Simulation summary

* reaction between 1 mol of MoO2F2 gas and 3/2 mol of HCHO gas giving 1 mol of solid Mo, 3/2 mol of CO2 gas, 1/2 mol of H2O gas and 2 mol of HF gas: RPBE//rev-vdW-DF2 (remark: this method missed its lab check, putting depositions too far uphill) electronic contribution to the reaction energy 0.19 eV, reaction Gibbs energy at 200 °C with all gaseous species at partial pressures of 1 bar -0.50 eV, reaction Gibbs energy at 300 °C with all gaseous species at partial pressures of 1 bar -0.66 eV, reaction Gibbs energy at 400 °C with all gaseous species at partial pressures of 1 bar -0.83 eV
* the reaction Ru(acac)2(CO)2(g) + 2 SiH4(g) → Ru(s) + 2 SiH3OC(CH3)(CHC(CH3)(O))(g) + 1/2 C2H4(g) + CO2(g), acac: acetylacetonate: RPBE//rev-vdW-DF2 (remark: this method missed its lab check, putting depositions too far uphill) electronic contribution to the reaction energy -0.82 eV, reaction Gibbs energy at 200 °C with all gaseous species at partial pressures of 1 bar -1.13 eV, reaction Gibbs energy at 300 °C with all gaseous species at partial pressures of 1 bar -1.22 eV, reaction Gibbs energy at 400 °C with all gaseous species at partial pressures of 1 bar -1.32 eV